| Formula | Case | Method | Remark | Hf 4f7/2 core-level binding energy (CLBE, from the surface's pre-adsorption vacuum level, aligned to one measured peak) [eV] |
|---|---|---|---|---|
| hydroxylated monoclinic HfO2(-111), with 2.3 terminal OH and 2.3 bridging OH per nm² | surface Hf atom (bonded to 6 O, and to Cl of the adsorbate; 1.6 Å below the adsorbate-free surface's top heavy atom; one of 3 alike) beside intact adsorbed ZrCl4, coverage 0.76 per nm² | r2SCAN ΔSCF on r2SCAN+rVV10 geometries | its lab check passed, but had no case like this; its calibration, in a metal, may not carry over; at best metastable, as a reacted form is lower; a bond of the surface opens; less sure for a transition metal in a compound | 21.52 |